DFT results

## AlBN₂ [Pmc2₁, No. 26], B-site Ge, sublattice concentration 1/8
DFT-PBEsol results
net spin magnetic moment per cell: 1 μB
largest local spin magnetic moment μ_spin: 0.105 μB

## SnGe5N8 [R-3m], Ga substituting for Ge (4-fold site), 10% Ga
DFT-PBE results
net spin magnetic moment per cell: 0.998 μB
largest local spin magnetic moment μ_spin: 0.086 μB